Crystal; Space group; experimental value; Method; Remark; ΔH_f [eV/atom]
PtRh3Mo4; Cmm2, #35; -; optB86b-vdW; -; -0.26
Mg5Cd2O7; R3m, #160; -; r²SCAN; -; -2.32
Ti3NbC4; Cmmm, #65; -; r²SCAN; -; -0.99
GaCu3Ti2; R-3m, #166; -; GGA-PBEsol; -; -0.22
LaY2Cd3; P-3m1; -; PET-MAD-S 1.6 (machine-learned potential); -; -0.39
CoPtAl2; P21; -; rVV10; doubtful: it includes the strain energy of another functional's geometry; -0.68
Au3PtGa4; P4/mmm; -; GGA-PBEsol; -; -0.18
CdPbSSe; C2/m, #12; -; r²SCAN; -; -0.68
WVN; P2/m; -; HSE; doubtful: it includes the strain energy of another functional's geometry; -0.50
ZrHfAl4N4; P2/m, #10; -; HSE06+D3(BJ); -; -1.12
Pd2PtTi; P4/mmm, #123; -; vdW-DF2; -; -0.66
InYCO; R-3m, #166; -; GGA-PBEsol; -; -1.19
PbN3Cl; P21/m, #11; -; SG4; doubtful: it includes the strain energy of another functional's geometry; -0.06
PbPt2Ti2Si; R3m, #160; -; vdW-DF-cx; -; -0.66
cupric sulfate; I-4, #82; CuSO4 (Pnma): formation enthalpy = -771.4 kJ/mol (298 K); HSE; -; -1.20
HfSnPt2Se8; P2/m; -; rMS-RPBEl; doubtful: it includes the strain energy of another functional's geometry; -0.51